Simulation summary

Q: What does PBEsol ΔSCF on r²SCAN+rVV10 geometries give for a surface Zr atom (bonded to 6 O, and to C and F of the adsorbate; 1.3 Å below the adsorbate-free surface's top heavy atom) beside intact adsorbed hexafluorobutadiene on clean m-ZrO₂(1̄11) (coverage 0.75 per nm²) (remark: its lab check passed, but had no case like this; its calibration, in a metal, may not carry over; at best metastable, as a reacted form is lower; less sure for a transition metal in a compound)?
A: The core-level Zr 3d5/2 binding energy (from the vacuum level of the adsorbate-free surface, calibrated to one measured line) is 186.14 eV.